Simulation summary

[r2SCAN meta-GGA] hexagonal AlCu2Ba (space group P6_3/mmc, no. 194): number of electrons in occupied 5p states per Ba atom = 6.0, normalized first moment of the occupied Ba 5p projected density of states about EF = -14.07 eV, number of electrons in occupied 3d states per Cu atom = 9.8, normalized first moment of the occupied Cu 3d projected density of states about EF = -3.16 eV, number of electrons in occupied 3p states per Al atom = 3.1, normalized first moment of the occupied Al 3p projected density of states about EF = -2.29 eV
[r2SCAN+rVV10] triclinic La2Te5O13 (space group P-1, no. 2): number of electrons in occupied 5d states per La atom = 1.1, centre of gravity of the occupied La 5d states with respect to the top of the valence band = -3.04 eV, number of electrons in occupied 4f states per La atom = 0.2, centre of gravity of the occupied La 4f states with respect to the top of the valence band = -1.97 eV, number of electrons in occupied 5s states per Te atom = 1.4, centre of gravity of the occupied Te 5s states with respect to the top of the valence band = -7.96 eV
[r2SCAN meta-GGA] hexagonal Sn4Cu8Ca3 (space group P6_3mc, no. 186): number of electrons in occupied 3d states per Cu atom = 9.8, normalized first moment of the occupied Cu 3d projected density of states about EF = -3.16 eV, number of electrons in occupied 5s states per Sn atom = 1.6, normalized first moment of the occupied Sn 5s projected density of states about EF = -7.77 eV, number of electrons in occupied 5p states per Sn atom = 3.8, normalized first moment of the occupied Sn 5p projected density of states about EF = -2.77 eV
[r2SCAN meta-GGA] V3WRu2 (space group Cmmm): number of electrons in occupied 3d states per V atom = 3.8, normalized first moment of the occupied V 3d projected density of states about EF = -2.67 eV, number of electrons in occupied 5d states per W atom = 5.1, normalized first moment of the occupied W 5d projected density of states about EF = -2.90 eV, number of electrons in occupied 4d states per Ru atom = 7.3, normalized first moment of the occupied Ru 4d projected density of states about EF = -3.54 eV
[r2SCAN meta-GGA] hexagonal Ni8LaCaC2 (space group P6/mmm, no. 191): number of electrons in occupied 5d states per La atom = 2.6, normalized first moment of the occupied La 5d projected density of states about EF = -2.72 eV, number of electrons in occupied 4f states per La atom = 0.3, normalized first moment of the occupied La 4f projected density of states about EF = -1.72 eV, number of electrons in occupied 3d states per Ni atom = 8.8, normalized first moment of the occupied Ni 3d projected density of states about EF = -2.09 eV
[r2SCAN meta-GGA] LiCa2SiN3 (space group P21/c): number of electrons in occupied 3p states per Si atom = 1.1, centre of gravity of the occupied Si 3p states with respect to the top of the valence band = -3.60 eV, number of electrons in occupied 2p states per N atom = 4.7, centre of gravity of the occupied N 2p states with respect to the top of the valence band = -1.92 eV
[r2SCAN+rVV10] AcBr3 (space group P63/m): number of electrons in occupied 6d states per Ac atom = 1.7, number of electrons in occupied 5f states per Ac atom = 0.4, centre of gravity of the occupied Ac 5f states with respect to the top of the valence band = -1.39 eV, number of electrons in occupied 4p states per Br atom = 5.3, centre of gravity of the occupied Br 4p states with respect to the top of the valence band = -1.38 eV
[r2SCAN meta-GGA] tetragonal Sn2Ga4PtSr2 (space group I4/mmm, no. 139): number of electrons in occupied 5d states per Pt atom = 9.0, normalized first moment of the occupied Pt 5d projected density of states about EF = -3.86 eV, number of electrons in occupied 4s states per Ga atom = 1.4, normalized first moment of the occupied Ga 4s projected density of states about EF = -6.04 eV, number of electrons in occupied 4p states per Ga atom = 2.2, normalized first moment of the occupied Ga 4p projected density of states about EF = -3.21 eV
[r2SCAN meta-GGA] Zr3BN (space group Cmcm): number of electrons in occupied 4d states per Zr atom = 2.8, normalized first moment of the occupied Zr 4d projected density of states about EF = -2.17 eV, number of electrons in occupied 2p states per B atom = 2.6, normalized first moment of the occupied B 2p projected density of states about EF = -2.01 eV, number of electrons in occupied 2p states per N atom = 4.1, normalized first moment of the occupied N 2p projected density of states about EF = -4.67 eV
[r2SCAN+U] MgV2O4 (space group Cm): number of electrons in occupied 3d states per V atom = 3.1, centre of gravity of the occupied V 3d states with respect to the top of the valence band = -2.58 eV, number of electrons in occupied 2p states per O atom = 5.2, centre of gravity of the occupied O 2p states with respect to the top of the valence band = -4.54 eV
[r2SCAN meta-GGA] orthorhombic Sc3TeSe2 (space group Immm, no. 71): number of electrons in occupied 4p states per Se atom = 4.7, normalized first moment of the occupied Se 4p projected density of states about EF = -5.30 eV
[r2SCAN+rVV10] monoclinic PaNa3Ge2Te6 (space group C2/m, no. 12): number of electrons in occupied 5s states per Te atom = 1.7, centre of gravity of the occupied Te 5s states with respect to the top of the valence band = -10.48 eV, number of electrons in occupied 5p states per Te atom = 4.5, centre of gravity of the occupied Te 5p states with respect to the top of the valence band = -1.88 eV
[r2SCAN meta-GGA] triclinic K2U3O20I4 (space group P-1, no. 2): number of electrons in occupied 5p states per I atom = 2.2, centre of gravity of the occupied I 5p states with respect to the top of the valence band = -5.31 eV, number of electrons in occupied 2p states per O atom = 4.7, centre of gravity of the occupied O 2p states with respect to the top of the valence band = -2.43 eV
[r2SCAN meta-GGA] trigonal TiBiSbO6 (space group P312, no. 149): number of electrons in occupied 5s states per Sb atom = 0.7, centre of gravity of the occupied Sb 5s states with respect to the top of the valence band = -8.29 eV, number of electrons in occupied 5p states per Sb atom = 1.0, centre of gravity of the occupied Sb 5p states with respect to the top of the valence band = -5.25 eV, number of electrons in occupied 2p states per O atom = 5.0, centre of gravity of the occupied O 2p states with respect to the top of the valence band = -3.11 eV
[r2SCAN meta-GGA] orthorhombic BeCd2O3 (space group Cmc2_1, no. 36): number of electrons in occupied 4d states per Cd atom = 9.9, centre of gravity of the occupied Cd 4d states with respect to the top of the valence band = -6.71 eV, number of electrons in occupied 2p states per O atom = 5.2, centre of gravity of the occupied O 2p states with respect to the top of the valence band = -2.20 eV
[r2SCAN meta-GGA] triclinic IrRu2V (space group P1, no. 1): number of electrons in occupied 3d states per V atom = 3.8, normalized first moment of the occupied V 3d projected density of states about EF = -2.22 eV, number of electrons in occupied 4d states per Ru atom = 7.2, normalized first moment of the occupied Ru 4d projected density of states about EF = -3.01 eV, number of electrons in occupied 5d states per Ir atom = 7.8, normalized first moment of the occupied Ir 5d projected density of states about EF = -3.89 eV